DFT results

r2SCAN+rVV10 predicts that CrVSe4 (P-6m2) has a dE_g/dP of -44.0 meV/GPa, a calculated derivative of the band gap with respect to ln V of 1.42 eV, a fractional change in magnetic moment per fractional change in volume of 0.52 and a hydrostatic bulk modulus of 32.2 GPa. r2SCAN+U predicts that ZnFeRhO4 (Imma) has a dE_g/dP of -2.7 meV/GPa, a calculated derivative of the band gap with respect to ln V of 0.53 eV, a calculated dE_g^dir/d ln V of 0.43 eV, a fractional change in magnetic moment per fractional change in volume of 0.04 and a hydrostatic bulk modulus of 192 GPa. r2SCAN+U gives tetragonal spinel nickel rhodite a dE_g/dP of 3.7 meV/GPa, a calculated derivative of the band gap with respect to ln V of -0.71 eV, a fractional change in magnetic moment per fractional change in volume of 0.03 and a hydrostatic bulk modulus of 193 GPa. r2SCAN predicts that SrAg2P4O12 (P4/nbm) has a dE_g/dP of -10.0 meV/GPa, a calculated derivative of the band gap with respect to ln V of 0.77 eV, a calculated dE_g^dir/d ln V of 0.87 eV and a hydrostatic bulk modulus of 76.7 GPa. r2SCAN predicts that CaY2F8 (C2/m) has a dE_g/dP of 25.9 meV/GPa, a calculated derivative of the band gap with respect to ln V of -2.35 eV, a calculated dE_g^dir/d ln V of -1.71 eV and a hydrostatic bulk modulus of 90.7 GPa. r2SCAN gives CaAl2Sb2O7 (R32) a dE_g/dP of -41.8 meV/GPa, a calculated derivative of the band gap with respect to ln V of 2.80 eV, a calculated dE_g^dir/d ln V of 1.47 eV and a hydrostatic bulk modulus of 66.9 GPa. r2SCAN+U gives KCoO2 (P4/nmm) a dE_g/dP of 1.2 meV/GPa, a calculated derivative of the band gap with respect to ln V of -0.08 eV, a calculated dE_g^dir/d ln V of -0.30 eV, a fractional change in magnetic moment per fractional change in volume of 0.07 and a hydrostatic bulk modulus of 71.8 GPa. r2SCAN+rVV10 gives C12H12N2O3 (P-1) a dE_g/dP of -98.3 meV/GPa, a calculated derivative of the band gap with respect to ln V of 1.38 eV, a calculated dE_g^dir/d ln V of 1.31 eV and a hydrostatic bulk modulus of 14.0 GPa.